First-principles data

bare, distorted (100) surface of cubic TaN, surface Ta atom (bonded to 5 N, and to N of the adsorbate; 0.6 Å below the adsorbate-free surface's top heavy atom) beside intact adsorbed SiMe3(NHSiMe3), surface coverage 0.65 nm⁻² by RPBE ΔSCF on r2SCAN+rVV10 geometries (remark: its lab check passed, but had no case like this; the thin slab distorts; the surface is metastable, as it has a lower form; the slab is probably too thin, so it may be 0.4 eV off; at best metastable, as a reacted form is lower) => Ta 4f7/2 BE shift from the substrate signal -0.01 eV